r²SCAN predicts that P GB diffusion in fcc Rh (along the Σ3(112)[1-10] STGB) (remark: this method missed its lab check) has an energy penalty for substitutional occupancy by P relative to its most stable state there of 0.66 eV, an energy of the P–vacancy complex on Rh sites above the most stable P configuration there of 1.63 eV and an energy of the P interstitial/interstitialcy relative to the lowest-energy P configuration there of 0.00 eV.